First-principles data

tetragonal AgCuCdSiSe4 (space group I-4) was studied in HSE, where its calculated energy gap equals 1.4 eV. Within r2SCAN+rVV10 with the gap of HSE06, with independent particles, Pb4HfSn3O12 (space group R3) is found to have an Im(ñ) of the film at 193 nm of 1.18 and a real part of the film's complex refractive index at 193 nm of 2.17.